First-principles data

HSE06 predicts that ZnInTlSiTe4 (I222) (remark: doubtful: the cell and its end members may not have kept one structure) has a mixing energy relative to Tl2ZnSiTe4 and In2ZnSiTe4 in the I-42m structure of 1.252 meV per atom.